Computed values

formula & space group & case & functional & remark & result \\
\hline
A15 triniobium aluminide & No. 223 & Au atom occupying an Al lattice site, 1 in every 8 substituted & r2SCAN+SOC & - & ΔE$_{sub}$ -0.07 eV \\
Ba$_{2}$CaYTe$_{4}$ & No. 10 & - & r²SCAN & - & electronic DOS in a window of about ±0.4 eV centered on the Fermi energy 0.313 states/eV per atom \\
Ti$_{3}$Cu$_{2}$Al$_{4}$ & No. 12 & (0 1 0) facet, 8.5 Å thick & r²SCAN & - & surface energy per unit area 1.85 J m-2 \\
Zr$_{4}$C$_{3}$P & No. 194 & neutral C-site vacancy (site 1 of 2), 48-site supercell, all Δμ = 0 relative to the elemental phases & GGA-PBEsol & - & ΔE$_{f}$ 1.49 eV \\
Li$_{2}$ZnSnS$_{4}$ & No. 7 & Au atom occupying a Zn lattice site, 12.5% Au doping & HSE & - & lattice parameter a 6.410 Å; unit cell dimension b 6.785 Å; lattice constant c 10.27 Å; average distance from the dopant site to its 4 nearest neighbors 2.485 Å; relative change in volume per atom 0.452 % \\
GaAlSSe2 & Cc & neutral Se vacancy (next to 2 Al and 1 Ga), 30-atom cell, from the pure elements & SevenNet-l3i5 (machine-learned potential) & - & ΔE$_{f}$ 3.09 eV \\
HgMgSe$_{2}$ & No. 122 & - & r²SCAN & - & computed bandgap 1.26 eV \\
SnGe$_{4}$S$_{2}$Te$_{3}$ & No. 160 & - & GGA-PBEsol & - & m$_{e}$* 0.16 m_e \\
Ba$_{4}$Si$_{5}$Ge$_{3}$ & No. 146 & - & PET-OMAD-S (machine-learned potential) & - & bulk modulus B 49 GPa \\
Rb$_{2}$NaRhBr$_{6}$ & No. 164 & (10$\bar{1}$0) facet, 12.7 Å thick & HSE & - & average nearest-neighbor distance ⟨d$_{NN}$⟩ 2.738 Å; slab thickness d between the centres of the outermost atoms 10.63 Å; shortest interatomic distance 2.499 Å \\
scandium monoselenide & No. 187 & - & HSEsol & - & electronic DOS in a window of about ±0.4 eV centered on the Fermi energy 0.887 states/eV per atom \\
Hf2Pd & Fd-3m & neutral Pd-on-Hf antisite (14-fold site), 24-atom cell & r²SCAN & - & electronic DOS in a window of about ±0.4 eV centered on the Fermi energy 0.849 states/eV per atom \\
PbSnSe2 & P4/nmm & (100) surface, 4.4 Å film & HSE & - & conduction band minimum below the vacuum level 3.21 eV \\
Sr$_{2}$MnZnO$_{2}$S$_{2}$ & No. 8 & neutral Zn-site vacancy, simulation box of 32 atoms & PBE0-1/3 & doubtful & computed widest gap in the density of states around E$_{F}$ 1.649 eV \\
Lu$_{3}$Ru$_{2}$Ni & No. 123 & - & vdW-DF2 & - & electronic DOS in a window of about ±0.4 eV centered on the Fermi energy 0.510 states/eV per atom \\
BaCu$_{2}$Sb$_{2}$ & No. 129 & (1 0 0) facet, 6.9 Å thick & r2SCAN+SOC & - & E$_{vac}$ − E$_{F}$ 3.88 eV \\